- LiHfRhGe [F-43m]: TASK hole effective mass (harmonic mean over directions) 0.482 mₑ
- Te2 V1 [Pa-3]: AM05+SOC (remark: doubtful: it includes the strain energy of another functional's geometry) ΔE vs. 1T structure 91.70 meV atom⁻¹
- Mo1 Si1 V1 [Pnma]: PET-OMat-S (machine-learned potential) (remark: without LO-TO splitting) top zone-centre optical mode 480 cm^-1
- InGa2AlP4 [P-42m]: HSE06 cell volume per atom 22 Å^3/atom
- Cd4 Mg1 Te5 [R3m]: vdW-DF-C09 electron effective mass 0.07 mₑ
- LaAg2Si2 [I4/mmm]: HSE06 theoretical energy gap 0.0 eV
- Cd2 Pb1 S1 Te2 [Imm2]: mBEEF electron effective mass 0.43 mₑ
- Cd2 Ga3 Zn3 [R32], +1% (0001) biaxial strain: PBEsol mean biaxial stress (tension positive) 0.278 GPa